Task: estimate the hybrid DFT (HSE06) result for ZnNi₂Br₆ in P3̄1m.
Answer: largest single-site spin moment (m_max) 1.629 Bohr magnetons

Task: estimate the DFT-PBEsol result for Cs2NaMnH6 in P-3m1 (spins 120° spiral).
Answer: largest single-site spin moment (m_max) 2.075 Bohr magnetons and relative total energy (ferromagnetic start = 0) -0.778 meV per Mn atom